Lu3Cu6ScIn2O12 in C2/m, No. 12, temperature: 300, grain: 50 by Boltzmann equation in the hybrid HSE06 → HSE06 Boltzmann-transport lattice thermal conductivity κl along the poorest-conducting direction at 300 K 12.23 W m⁻¹ K⁻¹, mean ratio of phonon linewidth to phonon frequency at 300 K from the Boltzmann equation with HSE06 force constants 1.42 %, directionally averaged HSE06 κL at 300 K with 50 nm grains 4.4 W m⁻¹ K⁻¹